monoclinic KTaS₃ (P2₁); r2SCAN+rVV10; formation energy -1.29 eV/atom